Simulation summary

| compound | method | remark | mixing energy relative to Pd and Au in the Fm3̄m structure [meV atom⁻¹] |
|---|---|---|---|
| L10 AuPd | r2SCAN | doubtful: it includes the strain energy of another functional's geometry | -97.94 |